{"compound": "tetragonal Co3IrRu", "space_group": "I4mm", "system": "(110) face, 5.5 Å thick film", "method": "MACE-MPA-0 (machine-learned potential)", "surface energy [J/m2]": 2.60}
{"compound": "B2 AlNi", "system": "(110) face, 10.2 Å thick film", "method": "SevenNet-l3i5 (machine-learned potential)", "surface energy [J/m2]": 1.50}
{"compound": "tetragonal Co2KSbAs", "space_group": "I4mm", "system": "(100) face, 7.6 Å thick film", "method": "PBEsol", "surface energy [J/m2]": 0.99}
{"compound": "trigonal Al2NP", "space_group": "P3m1", "system": "(11-20) face, 3.5 Å thick film", "method": "LDA", "remark": "doubtful: it includes the strain energy of another functional's geometry", "surface energy [J/m2]": 0.68}
{"compound": "Hf2CN", "space_group": "Pmmn", "system": "(010) surface, 9.2 Å film", "method": "PBEsol", "remark": "doubtful: it includes the strain energy of another functional's geometry", "surface energy [J/m2]": 1.83}
{"compound": "trigonal Co2Ru", "space_group": "P-3m1", "system": "(0001) face, 18.3 Å thick film", "method": "LDA", "remark": "not the ground state; doubtful: it includes the strain energy of another functional's geometry", "surface energy [J/m2]": 2.94}
{"compound": "tetragonal Cd3SeTe2", "space_group": "I-4m2", "system": "(100) face, 9.0 Å thick film", "method": "PBEsol", "surface energy [J/m2]": 0.28}
{"compound": "monoclinic ordered Ge0.5SiSn0.5C", "space_group": "Cm", "system": "(010) face, 5.1 Å thick film", "method": "PBEsol", "surface energy [J/m2]": 1.49}